Simulation summary

r2SCAN gives Ba2TiS2Te2 (No. 139) a density of states within about 0.2 eV of the Fermi energy of 0.140 states/eV per atom.